First-principles data

Task: estimate the r²SCAN result for an O atom (bonded to 2 In and 2 Ga; to 1 In and 2 Ga without the defect; 2.61 Å from the defect) at an O vacancy (charge +2; the missing O was bonded to 2 In and 1 Ga; nearest metals Ga at 2.5 Å, In at 2.5 Å, In at 2.6 Å, Ga at 2.7 Å and In at 3.4 Å) in amorphous In-Ga oxide (In:Ga = 1:1) (remark: not checked against measurements; a learned potential made the glass; without the cell's charged background, about 0.2 eV higher per unit of positive charge; with the core hole its sign may differ).
Answer: O 1s binding energy shift in the initial-state approximation, relative to the O mean in the pristine film 0.61 eV and ΔE_B(O 1s, initial state) with respect to the same site in the defect-free cell 0.26 eV

Task: estimate the r²SCAN+rVV10 result for lone chromium atom on a free-standing one-layer 1T-HfS2 membrane with one missing S atom in the top face (remark: this method missed its lab check).
Answer: E_b at the lowest-energy site, relative to the free atom (positive = bound) 2.55 eV, E_TS − E_free atom for penetration through the sheet -0.48 eV, E_f at the lowest-energy site (μ_Cr = bulk Cr) 1.20 eV, E_TS for penetration vs. bulk Cr 3.27 eV, energy at the global minimum site vs. adatom on the pristine sheet -0.16 eV and energy relative to an adatom on the pristine sheet at the transition state for passing through 1.92 eV

Task: estimate the ωB97M-V/SMD//B3LYP-D4 result for the breaking of the Al-O bond in a cluster model of Al2O3, AlF2(H2O)-OAl(OH)2(H2O), by HF with H3O⁺ participation in the aqueous phase (extra explicit H2O: 3, etchant: 1 mol/L, preassociated, pathway: metal binds incoming ligand first) (remark: this method missed its lab check; the metal has fewer neighbors than in many solids, so may react far more easily than its film; the metal may hold too few waters; ωB97M-V's barriers on metals are below measured ones; forms with a further bridge, which can be much lower, were left out).
Answer: ΔG‡ at 25 °C (maximum rise in G from the reactants or any prior minimum) 37.5 kJ mol⁻¹ and log₁₀(k_TST/s⁻¹) per bond (25 °C, [preassociated etchant] = 1 M) 6.2

Q: What does r²SCAN+rVV10//rev-vdW-DF2 give for SiH3SiHSiH3 adsorbed on the CH2CHCH2-precovered Si-terminated CoSi2(111) surface (6.3 CH2CHCH2/nm²) (surface cell area 1.12 nm²) (remark: the same calculation in rev-vdW-DF2 missed its lab check on clean surfaces; the surface itself rearranges; an adsorbed state may be short-lived; the search may have missed a lower arrangement of the layer)?
A: The E_form using SiH4 gas and H2 gas as references is 1.11 eV.

Task: estimate the r²SCAN+rVV10 result for fluorinated α-Al2O3(0001) (15.3 bridging F/nm²) with adsorbed SiBr4 (adsorbed as the whole molecule, 0.73 per square nanometre).
Answer: adsorbate net charge from Bader analysis 0.03 e and VL shift upon adsorption 0.01 eV

Q: What does rev-vdW-DF2 give for SiCl3* dissociation to SiCl2* + Cl* at the (0001) surface of ruthenium (remark: this method missed its lab check)?
A: The E_TS − E_IS, with the adsorbed reactant as initial state is 0.13 eV.

Task: estimate the LAK + Boltzmann transport with a constant mean free path result for BaIr2B2 in I4/mmm (r2SCAN structure) (remark: the same calculation in r2SCAN missed its lab check).
Answer: apparent charge-carrier density from the modulus of the mean Hall constant at 295 K 2.85 ×10²² cm⁻³ and μ_H(295 K) per nm of mean free path 0.818 cm²/Vs

Q: What does HSE06 on r²SCAN+rVV10 geometries give for a free-standing (110) film of 7 cation layers cut from cubic (Fm-3m) HfO2 (bare, held to its symmetry) (remark: not checked against measurements)?
A: The parent-crystal ΔE vs. bulk monoclinic (P21/c) is 237.2 meV per cation.

Q: What does r²SCAN give for an O atom (neighbours Ga at 1.82 Å (which has 4 O), Ga at 1.84 Å (4 O), Zn at 1.97 Å (3 O); 2.66 Å from the defect) at an O vacancy (charge 0; the missing O was bonded to 2 Ga and 2 Zn; nearest metals Ga at 1.2 Å, Zn at 1.8 Å, Zn at 1.9 Å, Ga at 2.6 Å and Ga at 2.9 Å) in amorphous InGaZnO4 of low density (5.53 g/cm³) (remark: such values missed their lab check; a learned potential made the glass)?
A: The ¹⁷O QCC (C_Q) is 4.60 MHz and the η_Q is 0.55.

Task: estimate the ωB97M-V//ωB97X-D3(BJ) result for the gas-phase dissociation MoO2Et → Mo(O)Et + O (remark: not checked against measurements).
Answer: bond dissociation energy D_0 6.65 eV

Task: estimate the LAK on r²SCAN geometries result for a Zn atom (bonded to 4 O; 3.26 Å from the defect) at an O vacancy (charge +2; the missing O was bonded to 2 In and 2 Zn; nearest metals In at 2.0 Å, Zn at 2.4 Å, In at 2.5 Å, Zn at 3.2 Å and Zn at 3.3 Å) in amorphous In-Ga-Zn-O (In:Ga:Zn = 1:1:2) (remark: such values missed their lab check; a learned potential made the glass; includes a lasting rearrangement of the glass).
Answer: C_Q (e²qQ/h) of ⁶⁷Zn -26.7 MHz

Task: estimate the transition-state theory on rev-vdW-DF2//r²SCAN+rVV10 result for the reaction N-H* + MoO2Cl2 → N-MoO2Cl* + HCl at a full inhibitor layer of acetic acid (bound by AcOH + NH2* → C2H3O2* + NH3; 4.3 per nm²) on amorphous Si3N4 surface with 4.3 NH2 nm⁻² and 4.3 NH nm⁻² (1.16 nm² surface unit cell, gas-phase pressure of 10 Pa) (remark: not checked against measurements; its edge-sharing tetrahedra may be unusually reactive; one patch of a glass that a learned potential made; the slab has a lower form; with estimated vibrations).
Answer: log10 of the net rate per site in s⁻¹ at 250 °C, for this reaction in the absence of competing ones -6.2, log10 of the net rate per site in s⁻¹ at 400 °C, for this reaction in the absence of competing ones -4.8 and log10 of the net rate per site in s⁻¹ at 550 °C, for this reaction in the absence of competing ones -4.0

Task: estimate the scalar-relativistic Hartree-Fock result for an isolated H⁰–Cd⁰ atom pair (lowest-energy electronic solution found, vs. two non-interacting atoms) (remark: not checked against measurements).
Answer: potential energy of interaction with the atoms 0.6 Å apart 62.07 eV, potential energy of interaction with the atoms 0.7 Å apart 36.71 eV, potential energy of interaction with the atoms 0.8 Å apart 22.58 eV, potential energy of interaction with the atoms 0.9 Å apart 14.10 eV, potential energy of interaction with the atoms 1 Å apart 8.724 eV and potential energy of interaction with the atoms 1.1 Å apart 5.210 eV

Task: estimate the HSE06 ΔSCF result for a Si atom (bonded to 4 O at 1.57 to 1.70 Å; 2.1 Å from the defect's centre; 1.2 Å into the amorphous SiO2 from the interface) at an O vacancy with added 2 H (charge +4; 0.8 Å into the amorphous SiO2 from the interface) in a stack of a-SiO2 on a-InGaZnO4 (remark: atoms' shifts narrowly missed their lab check; one small model of the interface; includes a wider rearrangement of the stack; the passivant doesn't stay bonded at the defect; the frozen core made Si's shifts 12% too large in test molecules).
Answer: Si 2p binding energy shift with respect to the same atom without the defect 1.57 eV

Q: What does r²SCAN+rVV10 give for lone Ru adatom on a suspended 1H-MoS2 sheet, one layer thick, strained 2% in biaxial tension, with two nearest S vacancies on opposite surfaces (transition state for permeation through the layer) (remark: the spin state depends on the k-mesh)?
A: The Hirshfeld magnetic moment of Ru is 0.79 Bohr magnetons and the M_tot is 0 Bohr magnetons.

Q: What does HSE06 give for the point defect Fe_Al in Al7ScN8 in Cm, monoclinic (alloy with ordered site occupancy, 2a crystallographic site with 4 adjacent nitrogen atoms, 1.91 Å away on average, μ_i set to the energy per atom of each pure element) (remark: a hybrid suits this metal reservoir poorly; not checked against measurements)?
A: The midgap formation energy is 2.81 eV, the ground-state defect charge for E_F − E_V = E_g/2 is 0.00 e, the defect formation energy at the valence band maximum (q = +2) is 2.21 eV, the defect formation energy at the valence band maximum (q = +1) is 2.24 eV, the defect formation energy at the valence band maximum (q = 0) is 2.81 eV and the defect formation energy at the valence band maximum (q = -1) is 6.00 eV.

Q: What does harmonic transition-state theory on RPBE//rev-vdW-DF2 give for CH2C(O)CHC(CH2)O* dissociation to CH2CCHC(CH2)O* + O* at the (111) surface of molybdenum?
A: The base-10 logarithm of the forward reaction rate constant in s⁻¹ at 200 °C is 6.0, the base-10 logarithm of the forward reaction rate constant in s⁻¹ at 300 °C is 7.3, the base-10 logarithm of the forward reaction rate constant in s⁻¹ at 400 °C is 8.2 and the 300 °C reverse rate constant per site at unit coverages, log10(k/s⁻¹) is 1.4.

Task: estimate the RPBE//rev-vdW-DF2 result for the elementary step AlH2Br* + * → AlH2* + Br* on Al3Ti(110) with Al termination (remark: this method puts whole depositions too far uphill).
Answer: reaction energy at infinite separation of the adsorbed species 0.27 eV

Q: What does B3LYP-D4/C-PCM give for the second intermediate in the aqueous cleavage of the Ge-Si bond of Ge(SiH3)2(OH)-SiH3 (a cluster model of SiGe) by F⁻ (3 further explicit waters, etchant at 1 mol/L, associative path; at this point: with the bond broken and a new group on the center)?
A: The germanium–silicon separation along the bond to the leaving group is 3.538 Å, the germanium–fluorine distance in the new bond is 1.858 Å and the angle between the newly formed bond and the leaving-group bond is 158 °.

Task: estimate the scalar-relativistic CCSD(T) result for an isolated B⁰–Ga⁰ atom pair (lowest-energy electronic solution found, vs. two non-interacting atoms) (remark: not checked against measurements).
Answer: potential energy of interaction with the atoms 0.35 Å apart 885.7 eV, potential energy of interaction with the atoms 0.4 Å apart 642.6 eV, potential energy of interaction with the atoms 0.45 Å apart 470.9 eV, potential energy of interaction with the atoms 0.5 Å apart 345.0 eV, potential energy of interaction with the atoms 0.6 Å apart 188.8 eV and potential energy of interaction with the atoms 0.7 Å apart 109.7 eV

Task: estimate the r²SCAN+rVV10 result for one CH4 molecule in amorphous SiO2 network (most stable location in one simulation box, center-to-nearest-atom distance in undisturbed glass: 3.01 Å, shortest contact: H···O 2.68 Å) (remark: not checked against measurements; a learned potential made the glass).
Answer: E_sol (vs. free gas, < 0 if bound) -0.29 eV and change in zero-point energy on dissolution 0.05 eV

Task: estimate the r²SCAN result for the V_Ga-H_i complex in β-Ga2O3 in C2/m, monoclinic (charge -2, at a 4-fold site of Ga, 4-fold site of Ga and a 4-fold site of Ga, C1 symmetry).
Answer: H–O bond length at the defect 0.972 Å, H...O separation between the hydrogen of the defect and the closest acceptor it points towards 2.086 Å and total magnetic moment (spin contribution) 0 Bohr magnetons

Q: What does HSE06 on r²SCAN+rVV10 geometries give for polar orthorhombic (Pca21) ZrO2 with La on 6.25% of the cation sites and Nb on 6.25% of the cation sites (stress-free, one quasi-random Zr28La2Nb2O64 cell, uniform polarization reversal through the tetragonal structure)?
A: The computed bandgap (at the transition state) is 4.85 eV.

Task: estimate the r²SCAN result for the point defect H_i in VN in P-6m2, hexagonal (lowest-energy site, H coordinated by 3 V and 6 N, relative to gas-phase H2) (remark: not checked against measurements).
Answer: E_sol (no ZPE) 0.91 eV and E_sol (with ZPE) 1.07 eV